PdSe2/HfSe2 bilayer
functional: r2SCAN+rVV10
interfacial binding energy (Eb): 14.2 meV/Å^2
interlayer separation: 3.30 Å
interface dipole Δ: -0.0321 eV

trigonal SnSe2(0001)/orthorhombic InS(010) heterostructure
functional: r2SCAN+rVV10 with HSE06 band edges
valence band offset ΔEv (positive if lower in InS): 0.345 eV
conduction band offset ΔEc (positive if lower in InS): -0.274 eV

hexagonal YGa3 (P6_3/mmc, #194)
functional: r²SCAN
energy liberated by reaction with solid Al: 0.00 eV per Al atom
mass of Al taken up in step 1 relative to initial sample mass: 0.0 %

hexagonal LaZn5(10-10)/cubic CaO(100) interface, coincidence cell 2
functional: r2SCAN+rVV10
remark: this method failed a lab check: work of separation
work of separation W_sep: 1.01 J m-2

Ni(100)/monolayer MoTe2 contact
functional: r2SCAN+rVV10 with HSE06 band edges
remark: this method failed a lab check: a barrier's change between two contacts, against spectra
ΦBn: 0.688 eV
ΦBp: 0.688 eV

NiAl(110)/monolayer PtSe2 contact
functional: r2SCAN+rVV10
work of adhesion W_adh for rigid separation: 1.07 J m-2
interface distance d: 2.33 Å
work function Φ of the contact: 4.90 eV
vacuum level change (sheet-covered minus bare surface): 0.0134 eV

InxAl1−xSb (x = 0.3125)/In0.3125Al0.6875As0.25Sb0.75, (001) orientation, at the in-plane lattice constant of In0.3125Al0.6875Sb
functional: HSE06+SOC
conduction band offset ΔEc (positive if lower in In0.3125Al0.6875Sb): -0.304 eV
valence band offset ΔEv (positive if lower in In0.3125Al0.6875As0.25Sb0.75): 0.0227 eV
computed band gap Eg of In0.3125Al0.6875Sb: 1.34 eV
computed band gap Eg of In0.3125Al0.6875As0.25Sb0.75: 1.06 eV

hexagonal WSe2(0001)/trigonal Se(10-10) heterostructure
functional: r2SCAN+rVV10 with HSE06 band edges
valence band offset ΔEv (positive if lower in Se): 0.262 eV
conduction band offset ΔEc (positive if lower in Se): 0.102 eV